Calculated properties

## H interstitial near the Si(001) interface with Si4O5N2, bonded to 1 Si (charge +1) or 1 Si (charge -1), 0.4 Å into Si from interface 2
r2SCAN results
remark: one site in one model; shallow levels aren't counted
stable charge with the Fermi level at the VBM of Si: 1 e
stable charge with the Fermi level at the CBM of Si: 0.00 e

## a Si dangling bond (backed by two Si and one O) near the interface of SiO2 on Si(001) under 1.5% biaxial tension, 0.8 Å into the Si from interface 2
HSE06 results
remark: one site in one model; shallow levels aren't counted
stable charge with the Fermi level at the VBM of Si: 1 e
stable charge with the Fermi level at the CBM of Si: 0.00 e

## nitrogen vacancy (V_N) in the vicinity of the Si3N4/Si(111) interface, d = 4.2 Å from interface 2 into a-Si3N4, local coordination 3 × Si
TASK results
remark: one site in one model; shallow levels aren't counted; includes a wider rearrangement of the stack
stable charge with the Fermi level at the VBM of Si: 1 e
stable charge with the Fermi level at the CBM of Si: 0.00 e

## interstitial H near the interfaces of the HfO2/SiO2/Si(001) structure, interface 1: SiO2/top Si(001) face, depth into amorphous SiO2: 0.2 Å, bonded neighbors: 2 Si (charge +1), 1 Si (charge -1)
HSE06 results
remark: one site in one model; shallow levels aren't counted; its depth differs with its charge
stable charge with the Fermi level at the VBM of Si: 1 e
stable charge with the Fermi level at the CBM of Si: -1 e